{"formula": "In4AlSbAs4", "sg": "Cm", "xc": "r2SCAN", "mean distance from the Sb site to its 4 nearest neighbours [Å]": 2.739}